Calculations on Nb5V2 (I4/mmm) with DFT (r2SCAN) yield a C11 of 214 GPa, a C12 of 120 GPa, a C13 of 103 GPa, a C33 of 236 GPa, a C44 of 20.8 GPa and a C66 of 25.2 GPa.
With DFT (r2SCAN), we obtain for ClCsO5SeU (No. 14) a C11 of 77.9 GPa, a C12 of 7.7 GPa, a C13 of 5.5 GPa, a C22 of 22.8 GPa, a C23 of 10.9 GPa and a C33 of 12.6 GPa.
With r²SCAN+rVV10, we obtain for monoclinic niobium ditelluride a C11 of 51.8 GPa, a C12 of 27.1 GPa, a C13 of 22.0 GPa, a C22 of 101 GPa, a C23 of 23.8 GPa and a C33 of 107 GPa.
Calculations on Ag(NO3)2 (P21/c) with r²SCAN+rVV10 yield a C44 of 29.0 GPa, a C55 of 11.9 GPa, a C66 of 10.0 GPa, a C15 of -1.8 GPa, a C25 of -5.7 GPa and a C35 of 1.5 GPa.
With DFT (r2SCAN), we obtain for NdAgAs2 (Pnma) a C11 of 117 GPa, a C12 of 53.3 GPa, a C13 of 49.5 GPa, a C22 of 154 GPa, a C23 of 58.5 GPa and a C33 of 142 GPa.
Calculations on CaSe6Sn5 (No. 12) with r²SCAN+rVV10 yield a C11 of 93.9 GPa, a C12 of 27.4 GPa, a C13 of 42.0 GPa, a C22 of 93.0 GPa, a C23 of 42.4 GPa and a C33 of 78.8 GPa.
Calculations on CuS2Y3 (No. 71) with DFT (r2SCAN) yield a C11 of 137 GPa, a C12 of 39.4 GPa, a C13 of 72.8 GPa, a C22 of 170 GPa, a C23 of 39.1 GPa and a C33 of 136 GPa.
Calculations on B2O6PbZn2 (No. 56) with DFT (r2SCAN) yield a C11 of 159 GPa, a C12 of 38.1 GPa, a C13 of 26.5 GPa, a C22 of 57.9 GPa, a C23 of 28.3 GPa and a C33 of 95.5 GPa.
With DFT (r2SCAN), we obtain for CoLa2P (No. 38) a C44 of 30.1 GPa, a C55 of 29.4 GPa and a C66 of 45.1 GPa.
Calculations on La2Ga7Al (P-4m2) with DFT (r2SCAN) yield a C11 of 82.9 GPa, a C12 of 62.1 GPa, a C13 of 68.7 GPa, a C33 of 103 GPa, a C44 of 47.6 GPa and a C66 of 39.2 GPa.
With DFT (r2SCAN), we obtain for CrNbTa4 (No. 123) a C11 of 290 GPa, a C12 of 142 GPa, a C13 of 150 GPa, a C33 of 286 GPa, a C44 of 60.0 GPa and a C66 of 53.9 GPa.
With DFT (r2SCAN), we obtain for Ga4Sc2Ti3 (No. 14) a C11 of 174 GPa, a C12 of 84.7 GPa, a C13 of 50.4 GPa, a C22 of 170 GPa, a C23 of 60.5 GPa and a C33 of 199 GPa.
Calculations on La6CN2 (C2/m) with r²SCAN+rVV10 yield a C46 of 14.6 GPa.
With DFT (r2SCAN), we obtain for LaPdZn4 (No. 51) a C11 of 96.3 GPa, a C12 of 78.9 GPa, a C13 of 64.9 GPa, a C22 of 92.7 GPa, a C23 of 61.3 GPa and a C33 of 98.8 GPa.
With DFT (r2SCAN), we obtain for GaAl3As4 (P-43m) a C11 of 117 GPa, a C12 of 54.1 GPa and a C44 of 58.5 GPa.
Calculations on HfO4Rb4 (No. 2) with DFT (r2SCAN) yield a C24 of 4.0 GPa, a C25 of 4.1 GPa, a C26 of 2.2 GPa, a C34 of -5.1 GPa, a C35 of 0.6 GPa and a C36 of 3.4 GPa.
With r²SCAN+rVV10, we obtain for C21H18O7 (No. 1) a C24 of 0.0 GPa, a C25 of 1.3 GPa, a C26 of 1.7 GPa, a C34 of 2.7 GPa, a C35 of 6.0 GPa and a C36 of 1.4 GPa.
Calculations on B4O8Te (No. 15) with DFT (r2SCAN) yield a C46 of 7.3 GPa.
With DFT (r2SCAN), we obtain for Ba2Mg12Sn7 (No. 147) a C15 of 2.0 GPa.
Calculations on PTa2Zr (No. 63) with DFT (r2SCAN) yield a C44 of 115 GPa, a C55 of 132 GPa and a C66 of 103 GPa.
Calculations on Sc6PS5 (C2/m) with DFT (r2SCAN) yield a C46 of 26.3 GPa.
Calculations on Mg2CoRuSb2 (Ibam) with DFT (r2SCAN) yield a C44 of 27.4 GPa, a C55 of 61.5 GPa and a C66 of 25.8 GPa.
Calculations on CuSeO3 (P21/c) with DFT (r2SCAN) yield a C44 of 21.3 GPa, a C55 of 34.8 GPa, a C66 of 28.0 GPa, a C15 of 13.5 GPa, a C25 of 5.5 GPa and a C35 of 1.2 GPa.
Calculations on Bi3LaS6 (No. 11) with r²SCAN+rVV10 yield a C44 of 14.0 GPa, a C55 of 13.5 GPa, a C66 of 28.8 GPa, a C15 of 1.1 GPa, a C25 of 3.3 GPa and a C35 of -2.9 GPa.